Computed values

Calculations on InGa2AlP4 (space group Pm) (+2% uniaxial strain along [001], other dimensions held) with HSE06@PBE yield a computed direct band gap of 1.893 eV. Calculations on Se (space group P3₁21) with revPBE+D3(BJ) (remark: without LO-TO splitting) yield a top zone-centre optical mode of 204 1/cm. As measured, it has a highest zone-centre phonon of 237 cm⁻¹ (trigonal selenium, single crystal, A1, Raman). Calculations on Ta2ZrC3 (space group I4/mmm) (on the lattice of Hf2ZrC3) with DFT-PBEsol yield an average nearest-neighbor distance ⟨d_NN⟩ of 2.277 angstrom and a mean Ta-site bond distance (CN = 6) of 2.306 angstrom. With SevenNet-l3i5 (machine-learned potential), we obtain for LaNaTa₂O₇ (space group I4̄m2) a mean atomic volume of 15 Å3/atom. With revTPSS, we obtain for ordered Mg₀.₅Cd₀.₅GeP₂ (space group I4̄) (-1.2% equibiaxial strain in (001)) a CBM effective mass of 0.36 m0. With DFT-PBEsol, we obtain for wurtzite ZnSe a lattice constant a of 3.979 angstrom, a c lattice constant of 6.540 angstrom, a crystal density of 5.345 g cm⁻³, an average nearest-neighbor distance ⟨d_NN⟩ of 2.441 angstrom, a shortest Zn–neighbor distance in the first coordination shell of 2.441 angstrom and a largest Zn–ligand distance in the first coordination shell of 2.446 angstrom. Measurements on ZnSe (P63mc) find a = 3.996, c = 6.55 Å (wurtzite) and a density of 5.26 g/cm³ (wurtzite, 300 K). Calculations on RbO₄I (space group F4̄3m) with MACE-MPA-0 (machine-learned potential) yield a bulk elastic modulus of 12 GPa. Calculations on ordered GaP₀.₃₇₅As₀.₆₂₅ (space group P2) with CHGNet 0.3.0 (machine-learned potential) yield a mean atomic volume of 23 Å3/atom.